formula & space group & case & method & remark & result \\
\hline
wurtzite AlN & P63mc & C on N's site next to O on N's site, charge -1, spin 1/2, about Cs symmetry, nucleus: Al with 3 N at 1.90 to 1.95 Å and 1 O at 2.02 Å, with the most spin, mean of 2 alike & HSE06 & this charge is never the stable one & e²qQ/h of ²⁷Al 8.48 MHz; asymmetry of the EFG tensor 0.07; spin-up minus spin-down electron count in the atom's Voronoi cell 0.212 electrons; s contribution to the site's PAW-sphere spin magnetisation 0.023 electrons; integrated p spin density inside the atomic PAW sphere 0.039 electrons; atomic d spin population ρ$_{d}$ (PAW sphere) 0.014 electrons \\
alpha-alumina & - & Ge$_{\mathrm{Al}}$–N$_{\mathrm{O}}$, charge -1, spin 1/2, about C1 symmetry, nucleus: Al with 6 O at 1.84 to 2.00 Å, 3.42 Å from the atom with the most spin & DD-PBE0 on HSE06 geometries & this charge is never the stable one & e²qQ/h of ²⁷Al -4.43 MHz; spin-up minus spin-down electron count in the atom's Voronoi cell 0.004 electrons \\